Simulation summary

Sr3Fe2O4I2 (space group I4/mmm) by SCAN+rVV10 → magnetic moment 0.70 μ_B/atom
Ru₂Nb₂C₃ (space group C2/m), +1% biaxial strain in the (010) plane by r2SCAN → D(E) averaged from about 0.2 eV below to about 0.2 eV above EF 0.367 states/eV per atom, strain energy 2.669 meV/atom, avg. in-plane stress (+ = tension) 3.618 GPa
CuTa₂W₅ (space group Pm) by PBEsol → D(E) averaged from about 0.2 eV below to about 0.2 eV above EF 0.533 states/eV per atom
V₂RhNi (space group P4/mmm) by PBEsol → volume per atom 12.4 A^3/atom